First-principles data

protonolysis reaction PtF₆ + CH₃CH(CH₃)OH → Pt(CH₃CH(CH₃)O)F₅ + HF in the gas phase by r²SCAN-D4//ωB97X-D3(BJ) (remark: the same calculation in ωB97M-V missed its lab check on transition metals' reaction enthalpies; a species has a lower, rearranged form; strong spin-orbit coupling is left out) -> reaction enthalpy at 298 K -125.7 kJ/mol
the gas-phase silylation Ti(CH3CH(CH3)O)4 + Si2H6 → Ti(CH3CH(CH3)O)3(SiH3) + SiH3OCH(CH3)2 by PW6B95-D3(BJ)//ωB97X-D3(BJ) (remark: not checked against measurements) -> reaction enthalpy at 298 K 50.2 kJ/mol
the gas-phase protolysis VCl4 + HCOOH → V(HCOO)Cl3 + HCl by r²SCAN-D4//ωB97X-D3(BJ) (remark: the same calculation in ωB97M-V missed its lab check on transition metals' reaction enthalpies) -> reaction enthalpy at 298 K 16.4 kJ/mol
homogeneous gas reaction in which SiH₂F₂ and AlH₃ swap ligands to yield SiH₃F and AlH₂F by r²SCAN-D4//ωB97X-D3(BJ) (remark: not checked against measurements) -> reaction enthalpy at 298 K -37.9 kJ/mol
the gas-phase silylation ReCl5 + SiH2Cl2 → Re(SiHCl2)Cl4 + HCl by ωB97M-V//ωB97X-D3(BJ) (remark: not checked against measurements; strong spin-orbit coupling is left out; an atom bridges the metal and another atom in the product) -> reaction enthalpy at 298 K 28.6 kJ/mol, Gibbs energy of reaction at 100 °C and 1 bar 31.9 kJ/mol, Gibbs energy of reaction at 200 °C and 1 bar 33.4 kJ/mol, Gibbs energy of reaction at 300 °C and 1 bar 34.8 kJ/mol, Gibbs energy of reaction at 400 °C and 1 bar 36.2 kJ/mol
the gas-phase oxidative addition Cu(acac) + CH3OH → CuH(CH3O)(acac), acac: acetylacetonate by PBE0-D3(BJ)//ωB97X-D3(BJ) (remark: the same calculation in ωB97M-V missed its lab check on transition metals' reaction enthalpies; a species has a lower, rearranged form) -> reaction enthalpy at 298 K 93.8 kJ/mol
ScBr₃ + GeH₃ → ScBr₂ + GeH₃Br (abstraction, gas phase) by CCSD(T)//ωB97X-D3(BJ) (remark: the same calculation in ωB97M-V missed its lab check on transition metals' reaction enthalpies) -> reaction enthalpy at 298 K 95.3 kJ/mol
the gas-phase oxidative addition Mo(C6H6)(CO)2 + HI → MoH(C6H6)I(CO)2 by ωB97M-V//ωB97X-D3(BJ) (remark: this method missed its lab check on transition metals' reaction enthalpies; the path may end in a higher isomer of the product) -> reaction enthalpy at 298 K -195.0 kJ/mol, Gibbs energy of reaction at 100 °C and 1 bar -139.9 kJ/mol, Gibbs energy of reaction at 200 °C and 1 bar -124.7 kJ/mol, Gibbs energy of reaction at 300 °C and 1 bar -109.5 kJ/mol, Gibbs energy of reaction at 400 °C and 1 bar -94.4 kJ/mol
the gas-phase protolysis Ni(Me-amd)2 + HI → Ni(Me-amd)I + HMe-amd, HMe-amd: N,N'-dimethylacetamidine, Me-amd: N,N'-dimethylacetamidinate by PW6B95-D3(BJ)//ωB97X-D3(BJ) (remark: the same calculation in ωB97M-V missed its lab check on transition metals' reaction enthalpies) -> reaction enthalpy at 298 K -46.1 kJ/mol
gas-phase protolysis Ru(C2H5)Cp(CO)2 + PH3 → Ru(PH2)Cp(CO)2 + C2H6 by r²SCAN-D4//ωB97X-D3(BJ) (remark: the same calculation in ωB97M-V missed its lab check on transition metals' reaction enthalpies) -> reaction enthalpy at 298 K -91.9 kJ/mol
the gas-phase ligand exchange Ta(CH3O)5 + SiH2Cl2 → Ta(CH3O)4Cl + SiH2ClOCH3 by r²SCAN-D4//ωB97X-D3(BJ) (remark: not checked against measurements) -> reaction enthalpy at 298 K -46.2 kJ/mol
gas-phase reaction Ru(cyclo[CHCHCHCHN])(EtCp) + Si(OH)3(Si(OH)3) → Ru(Si(OH)3)(EtCp) + Si(OH)3(cyclo[NCHCHCHCH]), second reactant: a molecular model of an oxygen vacancy, which is an Si-Si bond; surface modeled: silica by ωB97M-V//ωB97X-D3(BJ) (remark: not checked against measurements; the new group bends back onto the metal, which a surface may not allow) -> reaction enthalpy at 298 K 134.9 kJ/mol, Gibbs energy of reaction at 100 °C and 1 bar 129.7 kJ/mol, Gibbs energy of reaction at 200 °C and 1 bar 128.3 kJ/mol, Gibbs energy of reaction at 300 °C and 1 bar 126.9 kJ/mol, Gibbs energy of reaction at 400 °C and 1 bar 125.5 kJ/mol
homogeneous gas reaction in which Pt(CH₃)₂(CO)₂ and GeH₄ swap ligands to yield PtH(CH₃)(CO)₂ and GeH₃CH₃ by ωB97M-V//ωB97X-D3(BJ) (remark: not checked against measurements) -> reaction enthalpy at 298 K -30.3 kJ/mol, Gibbs energy of reaction at 100 °C and 1 bar -37.6 kJ/mol, Gibbs energy of reaction at 200 °C and 1 bar -39.8 kJ/mol, Gibbs energy of reaction at 300 °C and 1 bar -42.2 kJ/mol, Gibbs energy of reaction at 400 °C and 1 bar -44.5 kJ/mol
gas-phase ligand exchange Cu(iPr-amd) + SiH2Cl2 → CuH + SiHCl2N(C(CH3)(NCH(CH3)2))(CH(CH3)2), iPr-amd: N,N'-diisopropylacetamidinate by ωB97M-V//ωB97X-D3(BJ) (remark: not checked against measurements) -> reaction enthalpy at 298 K -33.3 kJ/mol, Gibbs energy of reaction at 100 °C and 1 bar -19.4 kJ/mol, Gibbs energy of reaction at 200 °C and 1 bar -15.8 kJ/mol, Gibbs energy of reaction at 300 °C and 1 bar -12.3 kJ/mol, Gibbs energy of reaction at 400 °C and 1 bar -8.9 kJ/mol
gas-phase oxidative addition Rh(EtCp) + H2S → RhH(EtCp)(SH) by PBE0-D3(BJ)//ωB97X-D3(BJ) (remark: the same calculation in ωB97M-V missed its lab check on transition metals' reaction enthalpies) -> reaction enthalpy at 298 K -212.1 kJ/mol
homogeneous gas reaction in which Ta(CH₃)₃Cl₂ and GeH₄ swap ligands to yield TaH(CH₃)₂Cl₂ and GeH₃CH₃ by r²SCAN-D4//ωB97X-D3(BJ) (remark: not checked against measurements) -> reaction enthalpy at 298 K 11.9 kJ/mol